DFT results

formula  space group  method  bulk modulus [GPa]
AuPt7  Fm-3m  DFT (r2SCAN)  256
CuHg2GaS4  I-42m  r2SCAN+rVV10  73
LiCu3  I4/mmm  DFT (PBEsol)  111
B2 IrSc  Pm-3m  DFT (PBEsol)  185
La4SiO2  Cmcm  r2SCAN+rVV10  83
HfCu3Te4  P-43m  DFT (r2SCAN)  33
CrCu63  Fm-3m  DFT (r2SCAN)  161
ThPdGa5  P4/mmm  DFT (r2SCAN)  95
Na2Ni3O5  C2/m  r2SCAN+U  140
Pb3Th5Ge  P63/mcm  DFT (r2SCAN)  79
WIn7Mg8F40  C2  DFT (r2SCAN)  93
InPt2Sr2  C2/c  r2SCAN+rVV10  71
SnHgAg2TeS3  Cm  r2SCAN+rVV10  46
Li2TiSiO5  P4/nmm  r2SCAN+rVV10  118
Fe4CaCsP4  P4/mmm  DFT (r2SCAN)  52
Sn2CuCoZr2  P3m1  r2SCAN+rVV10  120
Zn3Mg8GeTe12  P1  r2SCAN+rVV10  40
Zr2ScN3  P63mc  DFT (r2SCAN)  242
SnNaN  P63mc  r2SCAN+rVV10  62
Lu8Y7TiO32  P1  DFT (r2SCAN)  166
Nb3B3C  Cmcm  DFT (r2SCAN)  287
PbPo2  I4/mcm  r2SCAN+rVV10  41
C6H4O4N2  P21/c  r2SCAN+rVV10  16
KPrMo2O8  I-4  DFT (r2SCAN)  76
NbS3-I  P-1  r2SCAN+D4  43
Mo12In11YO48  Cmmm  r2SCAN+U  204
MoPd23Sr8O32  I-4m2  DFT (r2SCAN)  171
HfTa3Si2  Fmm2  DFT (r2SCAN)  206
Sr5Ni2Bi  I4/mcm  DFT (r2SCAN)  28
Cu2SrO2  I41/amd  r2SCAN+rVV10  87
Pt4Fe3  I4/mmm  DFT (r2SCAN)  219
W13Ta3  Pm-3m  DFT (r2SCAN)  299